Relaxed structures from a DFT study of interstitial Zn at the Sb core of the 90° Shockley partial in GaSb (F-43m)

They can include metastable forms and reference structures, such as a clean host or a free molecule. Learned potentials proposed many of the starting structures, and made any amorphous part.

The defect in the dipole's cell (Ga288Sb288Zn, charge +2), relaxed in r2SCAN:
577
Lattice="21.2393 -21.3152 0.0118 23.7565 21.3152 -0.032 0 0 17.3492" pbc="T T T"
Sb 22.122 -18.201 0.013
Ga 24.599 -17.302 0.014
Sb 16.972 -14.634 0.01
Sb 24.484 -14.645 0.01
Ga 19.48 -13.746 0.013
Ga 26.951 -13.712 0.006
Sb 11.875 -11.107 0.017
Sb 19.437 -11.084 0.011
Sb 26.915 -11.071 0.004
Ga 21.944 -10.205 0.008
Sb 29.421 -7.561 0
Sb 21.97 -7.545 0.012
Ga 24.475 -6.657 0.01
Ga 31.916 -6.706 0.017
Ga 9.309 -6.623 0.014
Ga 16.974 -6.649 0.002
Sb 31.955 -4.056 0.029
Sb 9.218 -3.954 0.017
Sb 17.094 -3.985 -0.002
Sb 24.58 -3.996 0.017
Ga 4.16 -3.101 0.015
Ga 19.643 -3.111 0.006
Ga 27.082 -3.099 0.016
Sb 19.991 -0.461 0.006
Sb 27.358 -0.44 0.019
Ga 1.256 0.458 0.036
Ga 22.501 0.458 -0.005
Ga 29.857 0.492 0.034
Sb 22.847 3.105 0.002
Sb 30.417 3.095 -0.006
Sb 38.359 3.063 0.007
Sb 15.518 3.232 0.002
Ga 33.049 3.872 0.05
Ga 25.37 4.012 0.006
Ga 40.854 4.024 -0.013
Ga 17.996 4.053 0.002
Sb 33.086 6.577 0.008
Sb 18.07 6.686 0.004
Sb 25.499 6.67 0.001
Ga 35.616 7.509 -0.012
Ga 20.554 7.564 -0.003
Ga 28.019 7.551 0.006
Sb 20.58 10.212 -0.003
Sb 28.065 10.216 -0.003
Ga 15.613 11.045 0.015
Ga 23.067 11.108 -0.01
Ga 30.584 11.095 0.006
Sb 15.592 13.683 0.047
Sb 23.032 13.766 -0.016
Sb 30.56 13.767 -0.009
Ga 18.067 14.568 -0.023
Ga 25.525 14.657 -0.015
Sb 25.419 17.317 -0.023
Ga 20.425 18.176 -0.019
Ga 34.462 -3.275 0.133
Sb 3.791 -0.442 0.099
Ga 8.599 0.438 0.08
Ga 14.943 0.673 0.336
Sb 34.98 -0.695 0.638
Ga 12.654 0.664 1.341
Sb 37.625 -0.659 1.917
Sb 13.225 -3.861 2.007
Sb 11.873 3.155 2.029
Sb 30.624 -11.096 2.149
Ga 13.171 -6.553 2.096
Ga 15.849 -3.047 2.147
Sb 31.05 -0.495 2.144
Ga 7.034 4.061 2.123
Ga 14.287 4.145 2.134
Ga 9.417 7.59 2.104
Sb 21.67 17.285 2.146
Ga 24.14 18.194 2.146
Sb 18.395 -18.189 2.177
Ga 20.883 -17.286 2.182
Sb 20.749 -14.634 2.178
Sb 28.185 -14.616 2.156
Ga 15.652 -13.795 2.178
Ga 23.242 -13.75 2.175
Sb 15.645 -11.107 2.171
Sb 23.195 -11.094 2.173
Ga 33.126 -10.287 2.161
Ga 10.62 -10.167 2.188
Ga 18.167 -10.209 2.181
Ga 25.684 -10.199 2.175
Sb 33.112 -7.661 2.165
Sb 10.634 -7.468 2.178
Sb 18.201 -7.535 2.189
Sb 25.706 -7.547 2.175
Ga 20.726 -6.66 2.183
Ga 28.201 -6.672 2.167
Sb 5.463 -3.966 2.192
Sb 20.844 -3.996 2.195
Sb 28.286 -4.015 2.172
Ga 38.011 -3.272 2.15
Ga 30.779 -3.155 2.196
Ga 23.365 -3.096 2.186
Ga 7.972 -3.023 2.227
Sb 16.398 -0.428 2.247
Sb 23.644 -0.44 2.197
Ga 18.89 0.445 2.208
Ga 26.159 0.478 2.179
Ga 42.566 0.482 2.158
Sb 4.596 3.106 2.172
Sb 19.147 3.1 2.174
Sb 26.61 3.114 2.174
Ga 36.935 3.862 2.16
Ga 21.641 4 2.175
Ga 29.182 3.99 2.187
Sb 36.879 6.569 2.152
Sb 21.765 6.658 2.168
Sb 29.283 6.658 2.175
Sb 14.349 6.758 2.169
Ga 31.836 7.497 2.193
Ga 16.848 7.555 2.171
Ga 24.262 7.563 2.169
Sb 16.857 10.189 2.178
Sb 24.308 10.224 2.163
Sb 31.868 10.195 2.171
Ga 19.336 11.081 2.165
Ga 26.813 11.117 2.164
Sb 19.301 13.729 2.161
Sb 26.794 13.782 2.157
Ga 21.777 14.631 2.156
Ga 29.303 14.681 2.163
Sb 23.816 20.856 2.164
Ga 35.591 -6.82 2.252
Sb 35.562 -4.187 2.329
Ga 5.093 0.463 2.251
Sb 34.283 3.005 2.27
Sb 7.679 -0.358 2.415
Ga 33.515 0.446 2.542
Sb 12.663 -0.377 3.871
Ga 12.071 -2.976 4.227
Sb 41.259 -0.464 4.238
Ga 38.692 0.458 4.176
Ga 10.675 4.105 4.229
Sb 16.968 -14.647 4.34
Sb 24.477 -14.648 4.345
Ga 19.478 -13.756 4.343
Ga 26.957 -13.763 4.34
Sb 19.442 -11.095 4.343
Sb 26.901 -11.116 4.339
Ga 29.385 -10.251 4.324
Ga 14.389 -10.161 4.329
Ga 21.949 -10.212 4.342
Sb 21.982 -7.551 4.343
Sb 29.375 -7.618 4.333
Sb 14.406 -7.467 4.304
Ga 31.876 -6.849 4.333
Ga 24.483 -6.654 4.342
Sb 31.873 -4.231 4.333
Sb 39.225 -4.074 4.343
Sb 24.598 -3.996 4.342
Ga 27.1 -3.101 4.34
Sb 27.367 -0.447 4.33
Ga 29.868 0.438 4.29
Ga 1.271 0.467 4.338
Sb 15.435 3.105 4.282
Sb 22.855 3.109 4.346
Sb 38.326 3.096 4.309
Sb 8.202 3.227 4.326
Ga 17.923 3.979 4.334
Ga 25.379 4.018 4.341
Ga 40.847 4.01 4.303
Sb 18.039 6.633 4.337
Sb 10.652 6.736 4.26
Sb 25.51 6.681 4.337
Ga 20.527 7.53 4.334
Ga 35.623 7.508 4.33
Ga 13.129 7.597 4.338
Ga 28.032 7.574 4.336
Sb 13.117 10.221 4.34
Sb 20.567 10.184 4.329
Sb 28.088 10.245 4.33
Ga 23.054 11.091 4.332
Ga 30.612 11.144 4.329
Sb 23.023 13.75 4.325
Sb 30.624 13.833 4.323
Ga 18.061 14.592 4.333
Ga 25.514 14.642 4.324
Sb 25.399 17.301 4.317
Ga 20.42 18.197 4.302
Sb 22.13 -18.198 4.351
Ga 24.607 -17.298 4.352
Sb 11.878 -11.107 4.351
Ga 16.949 -6.61 4.356
Ga 9.39 -6.503 4.355
Sb 17.035 -3.936 4.369
Sb 9.413 -3.791 4.358
Ga 4.131 -3.116 4.35
Ga 19.604 -3.087 4.36
Sb 3.775 -0.454 4.357
Sb 19.949 -0.437 4.444
Ga 15.144 0.433 4.396
Ga 22.485 0.461 4.399
Sb 30.424 3.061 4.365
Ga 33.046 3.898 4.444
Sb 33.087 6.593 4.393
Ga 15.622 11.025 4.354
Sb 15.608 13.653 4.381
Ga 34.29 -3.296 4.495
Ga 8.789 0.661 4.683
Sb 33.792 -0.701 4.995
Ga 11.07 0.649 5.696
Sb 31.171 -0.663 6.301
Sb 37.695 -0.505 6.389
Ga 42.504 0.46 6.422
Sb 11.823 3.139 6.378
Ga 9.426 7.578 6.447
Sb 18.363 -18.202 6.51
Ga 20.86 -17.302 6.516
Sb 20.735 -14.645 6.517
Sb 28.183 -14.607 6.525
Ga 23.231 -13.763 6.517
Ga 15.702 -13.741 6.508
Sb 15.671 -11.07 6.494
Sb 23.185 -11.105 6.515
Sb 30.627 -11.099 6.491
Ga 33.117 -10.252 6.521
Ga 10.622 -10.169 6.519
Ga 18.191 -10.194 6.51
Ga 25.675 -10.215 6.506
Sb 25.693 -7.563 6.511
Sb 33.108 -7.625 6.527
Sb 10.633 -7.473 6.521
Sb 18.225 -7.531 6.506
Ga 20.748 -6.655 6.511
Ga 28.187 -6.705 6.506
Ga 13.166 -6.556 6.493
Sb 28.25 -4.059 6.511
Sb 5.438 -3.999 6.509
Sb 20.872 -3.996 6.51
Sb 13.212 -3.862 6.481
Ga 30.742 -3.264 6.485
Ga 37.967 -3.172 6.486
Ga 23.397 -3.096 6.515
Ga 7.935 -3.049 6.507
Sb 23.74 -0.447 6.531
Ga 26.253 0.479 6.521
Sb 4.595 3.122 6.512
Sb 19.118 3.093 6.513
Sb 26.61 3.124 6.512
Ga 14.306 4.008 6.468
Ga 21.627 3.992 6.507
Ga 29.161 4.007 6.503
Ga 37.038 3.991 6.511
Ga 7.046 4.073 6.522
Sb 14.328 6.658 6.49
Sb 21.756 6.654 6.506
Sb 29.278 6.672 6.507
Sb 36.95 6.659 6.494
Ga 16.821 7.512 6.504
Ga 24.258 7.553 6.503
Ga 31.813 7.551 6.527
Sb 16.851 10.151 6.513
Sb 24.304 10.213 6.5
Sb 31.858 10.23 6.507
Ga 19.331 11.055 6.496
Ga 26.81 11.102 6.499
Sb 19.308 13.703 6.487
Sb 26.783 13.765 6.492
Ga 21.773 14.642 6.488
Ga 29.291 14.653 6.488
Sb 21.667 17.303 6.476
Ga 24.14 18.208 6.482
Sb 23.813 20.872 6.464
Ga 35.601 -6.814 6.551
Sb 35.573 -4.185 6.596
Ga 15.8 -3.008 6.559
Sb 7.346 -0.431 6.616
Ga 4.871 0.462 6.558
Ga 18.646 0.453 6.597
Sb 34.518 3.062 6.598
Sb 16.05 -0.347 6.744
Ga 35.26 0.488 6.826
Sb 11.066 -0.411 8.208
Ga 38.902 0.43 8.529
Sb 14.441 -7.513 8.64
Sb 39.22 -4.102 8.63
Ga 11.72 -3.007 8.555
Sb 27.55 -0.451 8.62
Sb 41.392 -0.467 8.625
Ga 30.145 0.454 8.604
Sb 30.47 3.099 8.641
Ga 10.689 4.089 8.562
Sb 10.642 6.717 8.615
Ga 18.063 14.571 8.645
Ga 20.415 18.182 8.644
Sb 22.121 -18.201 8.687
Ga 24.599 -17.302 8.689
Sb 16.971 -14.636 8.682
Sb 24.483 -14.645 8.685
Ga 19.479 -13.746 8.688
Ga 26.951 -13.712 8.68
Sb 11.881 -11.095 8.691
Sb 19.44 -11.083 8.685
Sb 26.915 -11.07 8.678
Ga 14.402 -10.192 8.667
Ga 21.949 -10.202 8.684
Ga 29.408 -10.204 8.659
Sb 29.424 -7.559 8.675
Sb 21.982 -7.54 8.686
Ga 24.49 -6.651 8.684
Ga 31.918 -6.704 8.692
Ga 9.309 -6.622 8.691
Ga 16.977 -6.645 8.677
Sb 31.965 -4.055 8.689
Sb 9.218 -3.953 8.694
Sb 17.097 -3.982 8.673
Sb 24.609 -3.988 8.687
Ga 4.159 -3.101 8.69
Ga 19.646 -3.107 8.681
Ga 27.122 -3.093 8.682
Sb 19.995 -0.457 8.681
Ga 1.247 0.457 8.703
Ga 22.508 0.459 8.67
Sb 8.266 3.115 8.662
Sb 22.85 3.107 8.677
Sb 38.35 3.058 8.661
Sb 15.516 3.234 8.679
Ga 33.069 3.927 8.704
Ga 25.374 4.014 8.677
Ga 40.845 4.018 8.658
Ga 17.992 4.057 8.679
Sb 33.096 6.615 8.677
Sb 18.067 6.69 8.68
Sb 25.5 6.672 8.676
Ga 28.022 7.55 8.678
Ga 35.628 7.525 8.66
Ga 13.128 7.562 8.655
Ga 20.551 7.568 8.674
Sb 13.118 10.192 8.665
Sb 20.578 10.216 8.673
Sb 28.066 10.215 8.673
Ga 15.618 11.015 8.678
Ga 23.065 11.112 8.666
Ga 30.584 11.097 8.682
Sb 15.603 13.644 8.694
Sb 23.03 13.769 8.66
Sb 30.561 13.769 8.668
Ga 25.524 14.66 8.661
Sb 25.417 17.319 8.652
Ga 34.471 -3.279 8.805
Sb 3.785 -0.442 8.77
Ga 8.6 0.437 8.758
Ga 14.937 0.675 9.015
Sb 34.983 -0.688 9.206
Ga 12.651 0.665 10.021
Sb 37.627 -0.665 10.571
Sb 13.225 -3.861 10.682
Sb 11.871 3.155 10.706
Sb 18.388 -18.192 10.848
Sb 28.184 -14.614 10.831
Sb 15.648 -11.106 10.844
Sb 23.199 -11.092 10.849
Sb 30.621 -11.093 10.826
Ga 33.116 -10.272 10.844
Ga 28.213 -6.662 10.845
Ga 13.171 -6.552 10.771
Sb 28.31 -4.005 10.85
Ga 38.007 -3.283 10.813
Ga 23.383 -3.093 10.85
Ga 15.85 -3.046 10.82
Sb 23.71 -0.441 10.835
Ga 26.259 0.463 10.782
Ga 42.54 0.476 10.803
Sb 4.595 3.107 10.847
Sb 19.146 3.104 10.849
Sb 26.629 3.109 10.833
Ga 36.935 3.857 10.821
Ga 21.641 4.003 10.846
Ga 29.201 3.97 10.839
Ga 7.033 4.062 10.799
Ga 14.286 4.145 10.811
Sb 29.294 6.644 10.839
Sb 36.884 6.566 10.821
Sb 21.764 6.66 10.842
Sb 14.348 6.758 10.847
Ga 9.415 7.593 10.781
Ga 16.848 7.557 10.85
Ga 24.262 7.564 10.842
Sb 24.307 10.225 10.838
Sb 31.869 10.198 10.848
Ga 19.333 11.087 10.841
Ga 26.813 11.117 10.838
Sb 19.295 13.736 10.833
Sb 26.792 13.782 10.833
Ga 21.772 14.636 10.828
Ga 29.302 14.681 10.839
Sb 21.661 17.291 10.814
Ga 24.131 18.196 10.817
Sb 23.797 20.858 10.825
Ga 20.878 -17.288 10.856
Sb 20.748 -14.635 10.852
Ga 15.654 -13.795 10.851
Ga 23.241 -13.748 10.851
Ga 10.623 -10.167 10.865
Ga 18.17 -10.207 10.855
Ga 25.688 -10.194 10.851
Sb 33.103 -7.643 10.854
Sb 10.635 -7.468 10.854
Sb 18.206 -7.533 10.862
Sb 25.717 -7.541 10.851
Ga 35.607 -6.886 10.893
Ga 20.733 -6.657 10.855
Sb 35.593 -4.276 10.946
Sb 5.461 -3.966 10.868
Sb 20.857 -3.991 10.863
Ga 30.81 -3.144 10.863
Ga 7.97 -3.023 10.903
Sb 31.125 -0.491 10.864
Sb 16.397 -0.428 10.92
Ga 18.887 0.448 10.879
Ga 5.088 0.463 10.924
Sb 34.285 3.019 10.903
Ga 31.84 7.501 10.868
Sb 16.856 10.19 10.857
Sb 7.675 -0.358 11.09
Ga 33.583 0.447 11.129
Sb 12.664 -0.378 12.549
Ga 38.731 0.441 12.824
Ga 12.071 -2.977 12.902
Sb 41.294 -0.46 12.927
Ga 10.673 4.109 12.905
Sb 10.652 6.739 12.935
Sb 22.128 -18.196 13.024
Ga 24.606 -17.293 13.026
Sb 16.967 -14.652 13.014
Sb 24.482 -14.642 13.02
Ga 19.476 -13.758 13.018
Ga 26.962 -13.749 13.015
Sb 11.88 -11.114 13.026
Sb 19.441 -11.096 13.017
Sb 26.915 -11.098 13.015
Ga 14.389 -10.164 13.003
Ga 21.948 -10.212 13.016
Ga 29.4 -10.216 13
Sb 21.982 -7.551 13.016
Sb 29.408 -7.575 13.014
Sb 14.407 -7.469 12.978
Ga 24.484 -6.653 13.015
Ga 31.904 -6.74 13.022
Ga 16.951 -6.61 13.028
Ga 9.39 -6.505 13.031
Sb 31.929 -4.1 13.039
Sb 39.223 -4.063 13.018
Sb 24.602 -3.995 13.014
Sb 17.039 -3.936 13.039
Sb 9.412 -3.792 13.033
Ga 4.125 -3.115 13.024
Ga 19.61 -3.087 13.027
Ga 27.108 -3.102 13.014
Sb 35.066 -0.706 13.005
Sb 3.766 -0.453 13.027
Sb 27.367 -0.446 12.989
Ga 1.26 0.467 13.002
Ga 22.513 0.456 13.037
Ga 29.865 0.457 12.979
Sb 15.436 3.104 12.956
Sb 22.862 3.106 13.011
Sb 30.422 3.072 13.044
Sb 38.319 3.08 12.975
Sb 8.201 3.229 13.001
Ga 17.923 3.983 13.01
Ga 25.387 4.009 13.002
Ga 40.838 4.003 12.976
Sb 18.038 6.637 13.016
Sb 25.514 6.674 13.004
Ga 20.527 7.532 13.009
Ga 35.628 7.498 13.002
Ga 13.128 7.602 13.014
Ga 28.036 7.564 13.002
Sb 13.118 10.227 13.015
Sb 20.564 10.186 13.004
Sb 28.089 10.237 13.001
Ga 15.624 11.03 13.036
Ga 23.051 11.093 13.006
Ga 30.613 11.14 13.007
Sb 23.018 13.752 12.998
Sb 30.624 13.83 13
Ga 18.059 14.601 13.009
Ga 25.51 14.643 12.997
Sb 25.393 17.302 12.989
Ga 20.423 18.2 12.978
Ga 34.408 -3.278 13.091
Sb 19.969 -0.438 13.099
Ga 15.146 0.432 13.07
Ga 33.045 3.882 13.085
Sb 33.091 6.583 13.067
Sb 15.608 13.657 13.06
Ga 8.788 0.663 13.357
Ga 11.069 0.65 14.37
Zn 33.236 -0.437 14.798
Sb 37.855 -0.486 15.136
Ga 42.529 0.463 15.106
Sb 11.823 3.14 15.052
Ga 14.306 4.007 15.141
Ga 9.427 7.586 15.121
Sb 23.829 20.873 15.146
Sb 18.361 -18.203 15.185
Ga 20.858 -17.303 15.191
Sb 20.735 -14.647 15.192
Sb 28.185 -14.602 15.199
Ga 23.23 -13.765 15.191
Ga 15.698 -13.75 15.182
Sb 15.667 -11.077 15.168
Sb 23.181 -11.109 15.189
Sb 30.631 -11.09 15.164
Ga 10.622 -10.175 15.193
Ga 18.187 -10.199 15.183
Ga 25.67 -10.22 15.18
Ga 33.118 -10.236 15.191
Sb 25.68 -7.573 15.187
Sb 33.114 -7.605 15.199
Sb 10.633 -7.477 15.195
Sb 18.221 -7.535 15.179
Ga 35.607 -6.794 15.236
Ga 20.743 -6.659 15.183
Ga 28.17 -6.719 15.184
Ga 13.166 -6.558 15.166
Sb 28.217 -4.081 15.198
Sb 5.436 -3.999 15.182
Sb 20.866 -3.999 15.181
Sb 13.213 -3.864 15.154
Ga 30.693 -3.257 15.203
Ga 37.988 -3.174 15.183
Ga 23.39 -3.101 15.184
Ga 7.933 -3.048 15.181
Ga 15.804 -3.01 15.231
Sb 30.798 -0.628 15.203
Sb 23.719 -0.45 15.193
Ga 4.866 0.463 15.229
Ga 26.219 0.483 15.177
Sb 4.595 3.124 15.185
Sb 19.122 3.09 15.184
Sb 26.602 3.123 15.184
Ga 21.632 3.987 15.176
Ga 29.151 4.011 15.185
Ga 37.045 3.969 15.186
Ga 7.045 4.077 15.196
Sb 21.759 6.649 15.177
Sb 36.945 6.643 15.173
Sb 14.33 6.657 15.162
Sb 29.274 6.673 15.182
Ga 16.819 7.521 15.184
Ga 24.261 7.547 15.173
Ga 31.815 7.534 15.205
Sb 16.847 10.163 15.2
Sb 24.305 10.209 15.171
Sb 31.86 10.218 15.183
Ga 19.33 11.058 15.172
Ga 26.81 11.098 15.17
Sb 19.305 13.706 15.162
Sb 26.782 13.762 15.164
Ga 21.771 14.641 15.165
Ga 29.289 14.653 15.162
Sb 21.666 17.301 15.153
Ga 24.14 18.207 15.159
Sb 35.583 -4.161 15.268
Sb 7.342 -0.431 15.288
Ga 18.661 0.449 15.26
Sb 34.506 3.041 15.265
Sb 16.061 -0.349 15.414
Ga 35.448 0.527 15.598
Sb 11.065 -0.411 16.881
Ga 11.72 -3.007 17.228
Ga 10.69 4.09 17.235
Ga 14.397 -10.2 17.341
Ga 29.408 -10.206 17.335
Sb 14.438 -7.519 17.314
Sb 39.228 -4.106 17.324
Sb 41.454 -0.47 17.325
Ga 38.991 0.454 17.304
Sb 8.266 3.116 17.335
Sb 10.644 6.719 17.287
Ga 13.131 7.561 17.324
Sb 13.123 10.192 17.329
